Simulation summary

Task: estimate the r2SCAN+U shifted to the HSE06 gap result for ZnCr2Se4O12 (Pc).
Answer: zero-frequency electronic refractive index 1.93, high-frequency relative permittivity 3.73, index of refraction at 589 nm 1.97, long-wavelength birefringence 0.033, birefringence at 589 nm 0.035 and reciprocal dispersive power 31

Q: What does r²SCAN give for Sr2O(CN2) (R-3m)?
A: The theoretical band-gap energy is 4.06 eV.